Simulation summary

- ordered ZrPtSe2.5Te1.5 in Pm: rev-vdW-DF2 mean bond length between the Zr site and its 8 nearest neighbours 2.886 Å
- SiC2N4 in Pn-3m, (111)-plane biaxial strain: +3.6%: r2SCAN meta-GGA median photon energy of the optical transitions 6.905 eV, average in-plane stress (σxx + σyy)/2 (tensile > 0) 2.661 GPa
- Al2MgO4 in Cmcm, (001)-plane biaxial strain: +2.4%: HSE06+BSE n(589 nm) with excitonic effects 1.820 [experiment: unstrained Al2MgO4 (cubic spinel, Fd-3m): refractive index = 1.72 (ceramic)]
- CdPtLa2Mg4 in Amm2: PET-OMAD-S (machine-learned potential) lowest optical phonon frequency at Γ (imaginary shown as negative) -26.28 cm^-1
- SnCd3Pb2Te6 in P3m1: PET-OMAD-S (machine-learned potential) volume per atom 30 Å^3/atom
- BeMnSe2 in I-42d, in the MgBeSe2 lattice: r2SCAN meta-GGA calculated band-gap energy 1.3 eV
- NiVGe in P4/nmm: MS-PBEl electronic density of states near the Fermi level (within about 0.2 eV) 0.966 states/eV per atom
- Hf2ZrGeO8 in P-42m: DFT-LDA (remark: doubtful: it includes the strain energy of another functional's geometry) heat of formation -3.4 eV per atom